Crystal, System, Functional, Bond length from Ga to the ligand's phosphoryl O [Å], Shortest Ga–O(aqua) bond length [Å], Greatest gallium–oxygen bond length to an aqua ligand [Å]
monocation [Ga(C2H6O7P2)(H2O)4]⁺ in water solution, "octahedral, singlet, ligand bound by 2 phosphoryl O, protonated at alcohol O and phosphoryl O ×2; ligand, in any protonation state: 1-hydroxyethane-1,1-diphosphonate", B3LYP-D4/C-PCM with no outer waters, 1.953, 2.016, 2.026